First-principles data

| formula | functional | result |
|---|---|---|
| hexagonal Pd₂Ge (10-10)/orthorhombic Ba₃GeO (010) stack | r2SCAN+rVV10 | shortest interatomic distance across the interface 1.85 Å; interfacial dipole shift 2.30 eV |
| cubic Ti₃InN (111)/rhombohedral GeSb₂Te₄ (0001) stack | r2SCAN+rVV10 | shortest interatomic distance across the interface 2.63 Å; interfacial dipole shift 0.208 eV |
| cubic Ta (110)/orthorhombic LaRhO₃ (001) stack | r2SCAN+rVV10 | shortest interatomic distance across the interface 2.02 Å; interfacial dipole shift 0.384 eV |
| orthorhombic Ni₂Si (101)/orthorhombic DyCl₃ (010) stack | r2SCAN+rVV10 | shortest interatomic distance across the interface 2.28 Å; interfacial dipole shift 0.948 eV |
| tetragonal Sr₂Nb₅O₉ (001)/orthorhombic BaCu₂Se₂ (100) stack | r2SCAN+rVV10 | shortest interatomic distance across the interface 1.85 Å; interfacial dipole shift -2.72 eV |
| hexagonal Pt₂Ge (11-21)/tetragonal KAgO (101) stack | r2SCAN+rVV10 | shortest interatomic distance across the interface 1.76 Å; interfacial dipole shift 2.84 eV |
| tetragonal MoO₂ (101)/cubic GaP (110) stack | r2SCAN+rVV10 | shortest interatomic distance across the interface 1.67 Å; interfacial dipole shift -1.01 eV |
| cubic YZn (110)/cubic AlAs (110) stack | r2SCAN+rVV10 | shortest interatomic distance across the interface 2.60 Å; interfacial dipole shift -0.559 eV |
| tetragonal Ni₃P (101)/tetragonal MgTa₂O₆ (100) stack | r2SCAN+rVV10 | shortest interatomic distance across the interface 1.84 Å; interfacial dipole shift -0.512 eV |
| cubic Rb₂Te (110)/cubic Si (100) stack, coincidence cell 4 | r2SCAN+rVV10 | shortest interatomic distance across the interface 2.57 Å; interfacial dipole shift -2.38 eV |
| hexagonal Hf (0001)/hexagonal LiO (0001) stack | r2SCAN+rVV10 | shortest interatomic distance across the interface 1.98 Å; interfacial dipole shift 1.66 eV |
| cubic Cu (100)/cubic RbAu (100) stack | r2SCAN+rVV10 | shortest interatomic distance across the interface 2.57 Å; interfacial dipole shift 0.344 eV |
| cubic NaI (100)/cubic Bi₄Si₃O₁₂ (100) stack | r2SCAN+rVV10 | shortest interatomic distance across the interface 2.20 Å |
| cubic NbN (100)/tetragonal Ba₂ZrS₄ (001) stack | r2SCAN+rVV10 | shortest interatomic distance across the interface 2.70 Å; interfacial dipole shift -0.221 eV |
| cubic Cu (111)/hexagonal Li₃P (0001) stack | r2SCAN+rVV10 | shortest interatomic distance across the interface 2.27 Å; interfacial dipole shift 2.88 eV |
| cubic Pd (111)/trigonal GaPO₄ (0001) stack | r2SCAN+rVV10 | shortest interatomic distance across the interface 2.08 Å |